When an O atom (bonded to 2 In and 2 Ga; 3.24 Å from the defect) at an O vacancy (charge +2; the missing O was bonded to 3 In; nearest metals In at 2.2 Å, In at 2.3 Å, In at 2.4 Å, Zn at 2.8 Å and Ga at 3.4 Å) in amorphous InGaZnO4 cooled from the melt at 3 K/ps is calculated with HSE06 on r²SCAN geometries (remark: such values missed their lab check; a learned potential made the glass; includes a lasting rearrangement of the glass), the electric quadrupole coupling constant C_Q of the O-17 nucleus is -2.00 MHz.